Computed values

Task: estimate the HSE06 result for the Zn_Al-Zr_Al associate in corundum (Al₂O₃) (charge +1, spin 1/2, about C1 symmetry, nucleus: Zn with 5 O at 1.88 to 2.23 Å, part of the defect, 2.41 Å from the atom with the most spin).
Answer: ⁶⁷Zn electric quadrupole coupling e²qQ/h 31.7 MHz, asymmetry parameter η 0.39, net spin within the atom's Voronoi cell 0.021 electrons, site-projected net spin of s character (PAW sphere) -0.004 electrons, integrated p spin density inside the atomic PAW sphere -0.005 electrons and d contribution to the site's PAW-sphere spin magnetisation 0.029 electrons

Q: What does ωB97M-V//ωB97X-D3(BJ) give for the gas-phase dissociation Ni(allyl)(hfac)⁻ → Ni(allyl)⁻ + hfac (hfac: hexafluoroacetylacetonato) (remark: not checked against measurements)?
A: The 0 K dissociation energy is 5.64 eV.